First-principles data

Calculations on Ba3Mg2ZnCu6 (C2/m) with DFT (LDA) yield an electronic density of states near the Fermi level (within about 0.4 eV) of 0.493 states/eV per atom and a ΔH_mix relative to BaMgCu2 (R-3m) and BaZnCu2 (R-3m) of 5.850 meV atom⁻¹.